Ac2BrF5 [P-3m1]
functional: r²SCAN
theoretical band-gap energy: 5.9 eV